Computed values

At the DFT-PBEsol level, W_4 on clean Si(100)-p(2×2) with buckled dimers (adsorption only, no surface reaction) (remark: the same calculation in r2SCAN+rVV10 missed its lab check; an atom lies within the surface; a much lower form may have been missed; rests on an intact structure that is metastable against reacting with the surface; the flat form isn't level) shows an energy of the heaped or upright form less the flat-lying form of 1.17 eV.

At the r2SCAN+rVV10 level, Pt_5 on clean α-Al2O3(0001) (adsorption only, no surface reaction) (remark: this method missed its lab check; the flat form isn't level) shows an energy of the heaped or upright form less the flat-lying form of 0.09 eV.

At the DFT-PBEsol level, a 5-atom Mo cluster on TiN(111), with a full layer of O in the places of the next N, and H on one O in three (adsorption only, no surface reaction) (remark: the same calculation in r2SCAN+rVV10 missed its lab check; rests on an intact structure that is metastable against reacting with the surface; an idealized termination) shows an energy of the heaped or upright form less the flat-lying form of -1.41 eV.

At the RPBE level, a 6-atom Sn cluster on Mo(110) (unreacted with the surface) (remark: the same calculation in r2SCAN+rVV10 missed its lab check; a larger cell may hold a lower, longer shape) shows an energy of the heaped or upright form less the flat-lying form of 1.05 eV.

According to r2SCAN+rVV10, Al3 cluster adsorbed on clean GaAs(110) (adsorption only, no surface reaction) (remark: this method missed its lab check; may include a change of the surface itself; an atom lies within the surface; the flat form isn't level) has an energy of the heaped or upright form less the flat-lying form of 0.77 eV.

According to HSE06+D3(BJ)//r2SCAN+rVV10, an Au cluster (n = 2) deposited on α-cristobalite SiO2(101) with 4.9 Q³ (single) silanols per nm² (adsorption only, no surface reaction) (remark: the same calculation in r2SCAN+rVV10 missed its lab check; may include a change of the surface itself; the flat form isn't level) has an energy of the heaped or upright form less the flat-lying form of -0.12 eV.

At the rev-vdW-DF2 level, a 2-atom Ta cluster on monolayer WS2 (unreacted with the surface) (remark: the same calculation in r2SCAN+rVV10 missed its lab check; a much lower form may have been missed; rests on an intact structure that is metastable against reacting with the surface; the heaped form may be barely stable, or a saddle) shows an energy of the heaped or upright form less the flat-lying form of 1.15 eV.

According to DFT-PBEsol, a 6-atom Mo cluster on bare AlN(10-10) (unreacted with the surface) (remark: the same calculation in r2SCAN+rVV10 missed its lab check; a larger cell may hold a lower, longer shape; the flat form isn't level) has an energy of the heaped or upright form less the flat-lying form of 0.69 eV.

According to DFT-PBEsol, a 6-atom Bi cluster on monolayer WSe2 (unreacted with the surface) (remark: the same calculation in r2SCAN+rVV10 missed its lab check) has an energy of the heaped or upright form less the flat-lying form of -2.22 eV.

At the rev-vdW-DF2 level, Ti5 on S-deficient monolayer MoS2 (freestanding, one S vacancy per 16 top S sites) (adsorption only, no surface reaction) (remark: the same calculation in r2SCAN+rVV10 missed its lab check; rests on an intact structure that is metastable against reacting with the surface; the flat form isn't level) shows an energy of the heaped or upright form less the flat-lying form of 0.86 eV.

According to r2SCAN+rVV10, the Ir_6 cluster on a 1T-PtSe2 monolayer (adsorption only, no surface reaction) (remark: this method missed its lab check; rests on an intact structure that is metastable against reacting with the surface) has an energy of the heaped or upright form less the flat-lying form of -0.56 eV.

According to RPBE, Pd5 cluster on Ta(110) (adsorption only, no surface reaction) (remark: the same calculation in r2SCAN+rVV10 missed its lab check) has an energy of the heaped or upright form less the flat-lying form of 2.54 eV.